- ordered Cu₂Ge₀.₁₂₅Si₀.₈₇₅Se₂S (#6): r²SCANh theoretical energy gap including spin-orbit interaction 1.40 eV, volumetric mass density 4.95 g cm⁻³, energy above the lowest-energy combination of other phases 27 meV/atom
- Cs₂CdSe₂ (#72): HSE06 theoretical bandgap 2.8 eV
- Cu₂HfSe₃ (#12): r²SCAN+rVV10 heat of formation -0.8 eV/atom
- CsSm₂CuSe₄ (#63), (110) surface: r2SCAN surface energy per unit area 0.5 J/m²
- Ge15RuTe8Se8 (P1), (03-2) surface: r2SCAN (remark: may be polar) surface energy per unit area 0.2 J/m²
- Ba₂CaP₂ (#72): DD-r²SCANH with spin-orbit coupling theoretical bandgap 1.4 eV
- bcc Y (Im-3m), (100) surface: r²SCAN+rVV10 surface energy per unit area 0.9 J/m²
- Ti₅Ge₂Si₂ (#62), spin polarisation off: r2SCAN heat of formation -0.8 eV/atom
- YZrRu₂ (#123), (102) surface: PBEsol work function 4.0 eV
- Hf6Zr3N (Cmc21), (310) surface: r2SCAN work function 3.3 eV
- ordered Zr₀.₇₅Ti₀.₂₅O₂ (#121): HSE06 magnetic moment per atom 0.0 μ_B/atom
- Ag₃NSeO₃ (#161): r2SCAN heat of formation -0.1 eV/atom
- ordered AgGa₀.₅Al₀.₅Se₂ (#82): HSE06+D3 theoretical min. direct gap 1.98 eV, theoretical energy gap including spin-orbit interaction 1.93 eV, volumetric mass density 5.48 g cm⁻³, energy above the lowest-energy combination of other phases 1 meV/atom
- CaIn (Pm-3m), (110) surface: RPBE DFT-RPBE adsorption energy E_ads of H -0.21 eV
- CuHg₂GaSe₄ (#121): derived from HSE06, and from the study of doping limits (r²SCAN+rVV10, against HSE06's band edges) energy difference between the n-type and p-type doping limits 0.54 eV
- Ba17Cr12RhS36 (P1), (2-10) surface: r2SCAN surface energy per unit area 0.6 J/m²
- Ti₅Sn₃ (#193), (0001) surface: r2SCAN H₂O adsorption energy ΔE_ads in the molecular state from r2SCAN -1.00 eV
- ZrCoSi (#62), (101) surface: r2SCAN r²SCAN adsorption energy of F -2.29 eV
- MgAl₅O₇N (#160): HSE06 theoretical min. direct gap 5.78 eV
- Y₂Ti₂Co₁₅ (#166): r2SCAN max. atomic moment 1.84 μB, magnetisation μ0M 1.00 T, magnitude of the spin polarisation P at the Fermi energy 40 %
- ordered CdTe₀.₂₅Se₀.₅S₀.₂₅ (#121), vanadium substitutional on Cd: the study of a defect in HSE06 (with r²SCAN+rVV10's lattice and size correction) HSE06 donor charge transition level below the conduction band minimum 0.45 eV, deepest defect level from the nearest band edge (HSE06) 0.45 eV
- ordered SbTe₀.₅S₂.₅ (#63), scheme: MBD-FI, parts: layers: HSE06+TS (on r²SCAN+rVV10's structures, with its gain from restacking) HSE06+TS exfoliation energy 21.3 meV/Å^2
- TiTa₆W₅ (#71): r2SCAN bulk modulus 238 GPa
- TiSnO4 (P-421m): r²SCAN+rVV10 heat of formation -2.6 eV/atom
- Hf₁₀In₃Sb₃ (#189): r2SCAN heat of formation -0.4 eV/atom
- GaS₂ (#12): r²SCAN+rVV10 heat of formation -0.5 eV/atom
- GaAlAsP (Pmm2): r²SCAN+rVV10 volumetric mass density 3.93 g cm⁻³, energy above the lowest-energy combination of other phases 23 meV/atom, cohesive energy of the solid 3.91 eV/atom
- chalcopyrite AIS: HSE06 theoretical min. direct gap 1.48 eV, theoretical energy gap including spin-orbit interaction 1.47 eV [observed: band gap = 1.91 eV (chalcopyrite, 300 K, direct, photoconductivity), band gap = 1.9 eV (chalcopyrite, direct, at unspecified low temperature, electroreflectance)]
- ScMgCo₄B₄ (#123): r2SCAN magnetic moment per atom 0.0 μ_B/atom
- TaNi₂Ru (#123), (221) surface: r2SCAN work function 4.6 eV
- dihafnium nitride (Hf₂N) (#136): r²SCAN+rVV10 elongation of the equilibrium crystal habit 1.05, flatness of the Wulff construction 1, largest {hkl} Wulff area fraction 47 %, average surface energy γ_avg of the Wulff particle 2.50 J/m², nanoparticle formation energy (size 5 nm) -1.104 eV/atom, ECS sphericity 0.95
- YSb3Se6 (P21/m), no spin: r²SCAN+rVV10 volumetric mass density 5.40 g cm⁻³, cohesive energy of the solid 3.63 eV/atom